When Ca3HgF8 (Pm-3m) is calculated with TPSSh (remark: doubtful: it includes the strain energy of another functional's geometry), the mixing energy relative to CaF2 and HgF2 in the Fm-3m structure is -0.037 meV per atom.